DFT results

Crystal	Symmetry	Case	Method	Remark	Result
RbBO2	R-3c	holes	HSE06 with spin–orbit coupling	The holes are so heavy that they may hop rather than move in bands, which the calculation assumes	Seebeck coefficient α for a doping density of 1e+18/cm³ at 600 K 795 uV/K; Seebeck coefficient α for a doping density of 1e+19/cm³ at 600 K 597 uV/K; Seebeck coefficient α for a doping density of 1e+20/cm³ at 600 K 398 uV/K; Seebeck coefficient α for a doping density of 1e+21/cm³ at 600 K 199 uV/K
cinnabar-type mercury(II) selenide	-	conduction-band electrons	r2SCAN with spin–orbit coupling	The undoped crystal's own electrons and holes change the coefficient by 10 μV/K or more up to 10¹⁸ per cm³ at 900 K, and the second set's often at heavier doping and lower temperature too. Those values hang on the gap, and on giving electrons and holes the same relaxation time. r2SCAN usually makes a gap too narrow. HSE06 gives these bands a gap of 1.40 eV	Seebeck coefficient α for a doping density of 1e+18/cm³ at 600 K -498 uV/K; Seebeck coefficient α for a doping density of 1e+19/cm³ at 600 K -300 uV/K; Seebeck coefficient α for a doping density of 1e+20/cm³ at 600 K -117 uV/K
HfP2O6F2	P-3m1	electrons	r2SCAN with spin–orbit coupling	-	Seebeck coefficient α for a doping density of 1e+18/cm³ at 600 K -641 uV/K; Seebeck coefficient α for a doping density of 1e+19/cm³ at 600 K -443 uV/K; Seebeck coefficient α for a doping density of 1e+20/cm³ at 600 K -248 uV/K; Seebeck coefficient α for a doping density of 1e+21/cm³ at 600 K -70 uV/K
Ca$_3$STe$_2$	P$\bar{3}$m1, trigonal	conduction-band electrons	HSE06 with spin–orbit coupling	-	Seebeck coefficient α for a doping density of 1e+18/cm³ at 600 K -576 uV/K; Seebeck coefficient α for a doping density of 1e+19/cm³ at 600 K -378 uV/K; Seebeck coefficient α for a doping density of 1e+20/cm³ at 600 K -190 uV/K; Seebeck coefficient α for a doping density of 1e+21/cm³ at 600 K -58 uV/K